HSE06@PBE predicts that Pb3SSeTe (P3m1) has a computed energy gap of 0.70 eV.

PET-MAD-S 1.6 (machine-learned potential) gives the (100) surface of ThSb₂ (P4/nmm) (4.4-Å-thick slab) a γ_surf of 0.81 J m⁻².

PBE gives the (101̄0) surface of RhCo (R3̄m) (3.8-Å-thick slab) a magnetic moment per atom of 1.43 Bohr magnetons per atom.

PBEsol gives ZrTi₃N₄ (C2/m) an a-axis length of 10.07 Å, a lattice parameter b of 3.038 Å, a c of 5.288 Å, a theoretical density of 6.062 g cm⁻³, an average nearest-neighbor distance of 2.096 Å and a lattice angle β of the conventional cell of 99.97 deg.

MACE-MPA-0 (machine-learned potential) predicts that a 2D form of Sb₂SeS₂ has a ΔE_mix vs. isostructural 2D Sb₂Se₃ and 2D Sb₂S₃ of 23.27 meV/atom.

PBEsol predicts that the (110) surface of Heusler FeCo2Ge (Fm-3m) (6.0 Å film) has an electron work function of 4.86 eV.

r2SCAN+rVV10 gives a neutral manganese-site vacancy in MnS (R3̄m) (28-atom simulation cell, Mn-rich chemical potentials) (remark: doubtful: it includes the strain energy of another functional's geometry) an E_f of 2.88 eV.

PBEsol gives Al₆CoNi₂ (P3̄1m) an average volume per atom of 13.5 Å^3/atom.